DFT results

At the r2SCAN+rVV10 level, the (0 1 0) Ag2GeSSe2 surface [#36] (slab thickness = 10.7 Å) shows an electron affinity χ of 4.60 eV.
According to r2SCAN, the (1 1 0) LiCaCoH6 surface [#216] (slab thickness = 9.4 Å) has an electron affinity χ of 2.69 eV.
According to r2SCAN+rVV10, the (1 0 0) CoVO4 surface [#63] (slab thickness = 8.1 Å) has an electron affinity χ of 6.05 eV.
According to LDA, the (0 1 0) Bi2S2Se surface [#71] (slab thickness = 5.5 Å) has an electron affinity χ of 4.37 eV.
At the r2SCAN level, the (11-20) surface of LiTiTe2 [P-3m1] (9.7 Å film) (remark: doubtful) shows an electron affinity χ of 4.53 eV.
At the WC level, the (1 0 0) BeZnS2 surface [#33] (slab thickness = 12.4 Å) shows an electron affinity χ of 3.14 eV.
According to r2SCAN, a 2D slab of AsSeCl [#12] (thickness 1 layer) has an electron affinity χ of 4.79 eV.
According to SCAN+rVV10, the (11-20) Zn4SSe3 surface [#156] (slab thickness = 9.8 Å) has an electron affinity χ of 3.64 eV.